DFT results

PBE0-D3(BJ)//ωB97X-D3(BJ) run on reactant complex of the gas-phase oxidative addition Ir(C2H4)Cp + HBr → IrH(C2H4)CpBr, in the singlet electronic state (remark: not checked against measurements) finished: enthalpy at 298 K with respect to the infinitely separated reactants = -63.1 kJ/mol
HSE06 hybrid DFT run on As dangling bond (backed by one Al, one Ga and one In) with added NH2 near the interface of Al2O3 on As-terminated In0.5Ga0.5As(001), within In₀.₅Ga₀.₅As at 0.8 Å from interface 2, formed by Al₂O₃ and the lower In₀.₅Ga₀.₅As(001) surface terminated by arsenic (remark: one site in one model; the passivant also bonds to other atoms) finished: M_tot (spin) for charge state 0 = 0.00 Bohr magnetons